Calculated properties

[ωB97M-V/SMD//B3LYP-D4 with 12 explicit outer waters] aqueous species Al(C6H4O2)3³⁻, octahedral, singlet, ligand bound by 6 phenolic O; ligand, in any protonation state: catecholate: total intrinsic atomic orbital charge on the outer waters = -0.72 e
[DFT (PBEsol)] bare (110) facet of GaAs, band of the symmetric C-H stretch of CH3 bonded to Si (3 modes per cell) at the reacting site after the step SiMe3(NMe2) → SiMe3* + NMe2*, slab model with a cell area of 1.4 nm² (remark: the product may have lower forms): mean length of the stretching bonds = 1.105 Å
[HSE06 on r2SCAN geometries] amorphous 1:2:1 indium-gallium-zinc oxide, O atom (bonded to 1 In and 2 Ga; 3.00 Å from the defect) at an O vacancy (charge 0; the missing O was bonded to 1 In and 2 Ga; nearest metals Ga at 1.5 Å, Ga at 1.6 Å, In at 2.3 Å, Zn at 2.9 Å and Zn at 2.9 Å) (remark: such values missed their lab check; a learned potential made the glass): quadrupole coupling C_Q of ¹⁷O = 5.69 MHz
[harmonic transition-state theory on r2SCAN+rVV10//rev-vdW-DF2] the reaction Ru(CH3)Cp(CO)2* → RuCp(CO)2* + CH3* on Ru(0001) precovered with 10.1 H per nm², 1.59 nm² cell (remark: the same calculation in rev-vdW-DF2 missed its lab check on clean surfaces' barriers; the search may have missed a lower arrangement of the layer; may be too fast, as any rise to the separated fragments isn't counted): log10 of the forward rate constant in s⁻¹ (200 °C) = 8.4, log10 of the forward rate constant in s⁻¹ (300 °C) = 9.2, log10 of the forward rate constant in s⁻¹ (400 °C) = 9.8, log10 of the reaction probability per collision from the gas (300 °C, if the layer doesn't block it) = 0.0
[HSE06 hybrid DFT] oxygen vacancy with an added fluorine atom near the interface of orthorhombic HfO2(100) deposited on amorphous SiO2, in o-HfO2, 0.3 Å away from interface 1 (remark: one site in one model): net spin moment (charge state +1) = 0.00 μB, length of the F atom's shortest bond, to Hf (charge state +1) = 2.109 Å, intrinsic atomic orbital (IAO) charge of the F atom (charge state +1) = -0.49 e
[r2SCAN meta-GGA] a Si vacancy near the interface of Si2N2O on Si(001), 0.9 Å into the Si from interface 2, at a site bonded to 1 N + 1 O + 2 Si (remark: one site in one model; its rebonding leaves an atom further out short of a bond; a broken-symmetry spin state; the same calculation in HSE06 missed its lab check): effective correlation energy U (charge +1) = 0.23 eV
[RPBE-D3(0) on r2SCAN+rVV10 geometries] one N atom on free-standing monolayer 1H-WS2 with one S vacancy in the upper face (remark: r2SCAN+rVV10 missed the one such barrier measured; a lower path may be missing; the atom probably desorbs more easily than it passes; partly strain, at r2SCAN+rVV10's lattice constant): barrier to pass through the sheet from where it lands (from above) = 7.22 eV, barrier to pass through the sheet from where it lands (from below) = 2.42 eV
[PBEsol on HSE06 geometries] α-Al2O3 (space group R-3c, No. 167), N-Zr pair (N_{O}–Zr_{Al}), charge +1, spin 1/2, about C1 symmetry, nucleus: O with 3 Al at 1.85 to 2.01 Å and 1 Zr at 1.97 Å, 4.07 Å from the atom with the most spin: isotropic ¹⁷O hyperfine coupling a = -3.96 MHz, axial ¹⁷O hyperfine coupling b (A∥ = a + 2b) = -4.44 MHz, quadrupole coupling eQVzz/h of ¹⁷O = 2.23 MHz, net spin on the atom (in its Voronoi cell) = 0.025 electrons
[r2SCAN meta-GGA] TaN (space group Fm-3m), free-standing 1.76 nm thick (100) film, 8 atomic layers, 300 K, current along [011] (remark: not checked against measurements): ballistic conductance per width (Fermi level shifted by -0.2 eV) = 26.9 G₀/nm, ballistic conductance per width (Fermi level shifted by -0.1 eV) = 26.9 G₀/nm, ballistic conductance per width (Fermi level shifted by +0.1 eV) = 27.1 G₀/nm, ballistic conductance per width (Fermi level shifted by +0.2 eV) = 27.1 G₀/nm
[HSE06 hybrid DFT] cubic Sc2O3 (space group Ia-3), Pd on Sc's site, on the 8a site with 6 O neighbours at a mean 2.12 Å, with the pure elements as reservoirs (remark: a hybrid suits this metal reservoir poorly; not checked against measurements): formation energy with Fermi level in mid gap = 8.88 eV, most stable charge with Fermi level in mid gap = -1 e, formation energy with Fermi level at valence band top (charge +1) = 6.66 eV, formation energy with Fermi level at valence band top (charge 0) = 9.05 eV, formation energy with Fermi level at valence band top (charge -1) = 11.74 eV, formation energy with Fermi level at valence band top (charge -2) = 15.80 eV
[r2SCAN+rVV10] Cl adatom on bare InP(110): distance to the nearest In atom (at the easiest hop's saddle) = 2.81 Å, height above the clean surface's outermost atom (at the easiest hop's saddle) = 0.85 Å, Bader charge (at the easiest hop's saddle) = -0.67 e, magnitude of its Hirshfeld spin moment (at the easiest hop's saddle) = 0.08 μB
[RPBE on r2SCAN geometries] NiSi2 (space group Fm-3m), Na migration by the vacancy mechanism, on Si's site, paired with a vacancy of Si, rich limits set by the pure elements or spontaneous vacancies, ignoring other compounds (remark: the same calculation in r2SCAN missed its lab check; diffusion in real samples may be far faster): activation energy of diffusion with equilibrium vacancies (Ni-rich) = 1.33 eV, activation energy of diffusion with equilibrium vacancies (Si-rich) = 1.80 eV
[PBEsol on rescaled r2SCAN geometries] Cu2Al3 (space group P-3m1, No. 164), free-standing 0.2 nm thick (11-20) film, conduction along [0001] at 300 K, thickness of 1 atomic plane (remark: not checked against measurements): ballistic conductance per width (Fermi level shifted by -0.2 eV) = 3.90 G₀/nm, ballistic conductance per width (Fermi level shifted by -0.1 eV) = 3.87 G₀/nm, ballistic conductance per width (Fermi level shifted by +0.1 eV) = 3.12 G₀/nm, ballistic conductance per width (Fermi level shifted by +0.2 eV) = 2.39 G₀/nm
[r2SCAN on r2SCAN+rVV10 geometries] adsorbate-free Pt (111) facet, Ga atom (in C2H5Ga; bonded to C, and to 3 Pt of the surface) of reacted GaEt3 (split into C2H5Ga (on Pt) and 2 × C2H5 (on Pt)), surface coverage 0.94 nm⁻² (remark: other products may be lower): Bader charge of Ga (ground state) = 0.98 e, Bader charge of Ga (with the core hole, counting its charge) = 1.02 e, adsorbate's gain of Bader electrons with the core hole (which overstates the charge transfer) = 0.94
[transition-state theory on RPBE with r2SCAN+rVV10's prefactor] single adatom of In at a step of type A (square microfacet) on Al(111) (remark: the same calculation in r2SCAN+rVV10 missed its lab check on barriers): rate per path of hopping along the step's foot (25 °C) = 3.2e+09 s⁻¹, rate per path of hopping along the step's foot (100 °C) = 1.2e+10 s⁻¹, rate per path of hopping along the step's foot (250 °C) = 5.2e+10 s⁻¹
[HSE06 on r2SCAN geometries] F-modified monolayer MoS2 (2.9 F/nm²), recoil ejection of MoF3S from the surface, outward momentum normal to the surface imparted to the entire MoF3S moiety, attached via 1 Mo–S bond with its Mo lying 1.57 Å beneath the topmost atom, 1.40 nm² simulation cell, 0 K (remark: not checked against measurements): frozen-atom removal energy (to take neutral MoF3S far away with every atom frozen) = 1.55 eV
[RPBE] single Ag adatom at a close-packed step of fcc Co(100) (remark: the same calculation in r2SCAN+rVV10 missed its lab check on metal adatoms): adsorption energy at the step's foot, from the free atom (negative if bound) = -2.288 eV
[LAK on r2SCAN geometries] amorphous 1:3:2 indium-gallium-zinc oxide, O atom (bonded to 2 Ga and 2 Zn; 3.51 Å from the defect) at interstitial H (charge -1; as a hydroxyl; nearest metals Ga at 2.4 Å, Zn at 2.5 Å, In at 2.6 Å, Zn at 2.8 Å and Zn at 2.8 Å) (remark: such values missed their lab check; a learned potential made the glass; metals trap two of the electrons, and in HSE06 such forms are almost never as stable as charge +1): quadrupole coupling C_Q of ¹⁷O = 1.89 MHz
[transition-state theory on RPBE with r2SCAN+rVV10's prefactor] a single Nb adatom on Ag(100) (remark: the same calculation in r2SCAN+rVV10 missed its lab check on barriers; the prefactor is assumed, and may be tenfold off): rate per path of exchange with a surface atom (25 °C) = 3.5e+06 s⁻¹, rate per path of exchange with a surface atom (100 °C) = 5.4e+07 s⁻¹, rate per path of exchange with a surface atom (250 °C) = 1.2e+09 s⁻¹, rate per path of exchange with a surface atom (400 °C) = 6.8e+09 s⁻¹
[DD-PBE0 on HSE06 geometries] baddeleyite-type HfO2, S-vacancy pair (S_{O}–V_{O}), charge -1, spin 1/2, on the O site with 3 Hf at a mean 2.08 Å and the O site with 3 Hf at a mean 2.08 Å, about C1 symmetry, nucleus: Hf with 7 O at 2.05 to 2.24 Å, 3.38 Å from the atom with the most spin (remark: this charge is never the stable one): net spin on the atom (in its Voronoi cell) = 0.016 electrons
[r2SCAN meta-GGA] TiN (space group Fm-3m), in tension along [221], other stresses relaxed (remark: past the first instability in r2SCAN): transverse strain (perpendicular to the load and to [1-10], at 12.5% tensile strain) = -2.3 %
[optB88-vdW//rev-vdW-DF2] CF2C(O)CC(CF3)O* → CF3C(O)CC(CF)O* + F* on Rh(100) (remark: not checked against measurements): reaction energy (each species adsorbed separately) = -0.77 eV
[r2SCAN+rVV10] polar orthorhombic HfO2 (space group 29) with cation-site Lu at 6.25% and compensating O vacancies on 1.56% of the O sublattice, (001) film, equibiaxial strain -2%, one SQS realization, cell contents Hf30Lu2O63: mean Bader charge of Lu = 2.20 e, mean Bader charge of Hf = 2.72 e, mean Bader charge of O = -1.37 e
[optB88-vdW//rev-vdW-DF2] elementary step H2* → 2H* on Mo(321) in the presence of 2.4 acac* per nm², 1.67 nm² cell, acac: acetylacetonate (remark: not checked against measurements; it may split as it lands): reaction energy (each species adsorbed separately) = -1.13 eV
[rev-vdW-DF2//r2SCAN+rVV10] a-SiO2 at a surface coverage of 4.1 OH/nm², reaction O-H* + O-Y(OH)2* → (O)2Y(OH)* + H2O (condensation; following O-H* + YCp3 → O-Y(C5H5)2* + CpH and then O-Y(C5H5)2* + H2O → O-Y(C5H5)(OH)* + CpH and then O-Y(C5H5)(OH)* + H2O → O-Y(OH)2* + CpH; the grafted Y is bonded to two O and one OH of the surface), computational cell spanning 1.45 nm^2 (remark: not checked against measurements; a surface group had already gained or lost an atom, unlike in the equation; may be largely strain; one patch of a glass that a learned potential made; the starting fragment isn't quite the equation's): reaction energy (to the separated products) = 0.84 eV, reaction energy (to the adsorbed products, before desorption) = -0.06 eV, desorption energy of the gaseous product = 0.89 eV
[LAK on r2SCAN geometries] AlN:O (P6₃mc) with [O] = 6.7×10²⁰ cm⁻³ (1.39% of N sites), non-SOC calculation, ordered array of neutral impurities, host at its undoped r2SCAN lattice constants (remark: not checked against measurements; one dopant per cell can't show mixed charge states): number of free electrons per dopant = 1
[HSE06 hybrid DFT] wurtzite GaN (space group P63mc), Zn on Ga's site next to a vacancy of N, charge +1, spin 1/2, about Cs symmetry, nucleus: Ga with 3 N at 1.90 Å, with the most spin, mean of 2 alike (remark: this charge is never the stable one; the isotropic part lacks core polarization): principal ⁶⁹Ga hyperfine value (smallest in size) = 110 MHz, principal ⁶⁹Ga hyperfine value (middle in size) = 110 MHz, principal ⁶⁹Ga hyperfine value (largest in size) = 212 MHz
[LAK with a full core hole on r2SCAN geometries] amorphous Ga-Zn mixed oxide with a molar Ga-to-Zn ratio of 2:1, O atom (neighbours Ga at 1.82 Å (which has 4 O), Zn at 1.87 Å (4 O), Zn at 1.93 Å (4 O)), pristine, quenched model 7, 1 eV broadening, energies calibrated against the measured ZnO peak (remark: such values missed their lab check; a learned potential made the glass): onset of the O K-edge absorption (where the cross-section reaches 0.25 Mb) = 532.17 eV, centroid of the O K-edge absorption (over 528 to 548 eV) = 538.79 eV, peak energy of the O K-edge absorption (1st of 2 peaks) = 535.0 eV, peak energy of the O K-edge absorption (2nd of 2 peaks) = 538.2 eV
[LC-ωPBE-D3(BJ)/SMD//B3LYP-D4] the aqueous cleavage of the Si-Si bond of SiF-Si at a corner of a ten-atom cage cut from silicon and capped with H, as on a (111) face (a cluster model of silicon) by HF2⁻ with NH4⁺, 3 further explicit waters, etchant at 1 mol/L, its parts already together, associative path (remark: this method missed its lab check; the change with temperature is unreliable): log10 of the Eyring rate per bond in s⁻¹ (80 °C, 1 mol/L of preassociated etchant) = -4.6
[r2SCAN meta-GGA] Ru2Al3 (space group I4/mmm), W migration by the vacancy mechanism, on Al's site, paired with a vacancy of Al (remark: not checked against measurements; activation energies built on it missed their lab check): migration barrier (within the (001) plane) = 1.73 eV, upper bound on the migration barrier (in all three dimensions) = 4.10 eV, top of the highest hop in which the guest moves (above the lowest guest-vacancy pair) = 1.73 eV
[PBE0-D3(BJ)/SMD//B3LYP-D4] NH2O⁻ attack on a GeH(SiH3)2-SiH3 cluster representing SiGe with Ge–Si bond rupture in aqueous medium, direct reaction in 1 M etchant without forming an adduct, 3 extra explicit solvent waters (remark: this method missed its lab check; no saddle was found, so a constrained structure stands in for it; in ωB97M-V/SMD it lies below a neighboring minimum, so is no barrier from that side): Gibbs energy of the first transition state relative to the separated reactants (Ge-O forms and Ge-Si breaks, 25 °C) = 120.2 kJ/mol
[LAK on r2SCAN geometries] amorphous Ga2O3, O atom (bonded to 3 Ga; 2.48 Å from the defect) at interstitial H (charge -1; as H on metal; nearest metals Ga at 1.5 Å, Ga at 2.5 Å, Ga at 2.8 Å, Ga at 3.0 Å and Ga at 3.2 Å) (remark: such values missed their lab check; a learned potential made the glass; usually not the lowest form at this charge; includes a lasting rearrangement of the glass): quadrupole coupling C_Q of ¹⁷O = 5.59 MHz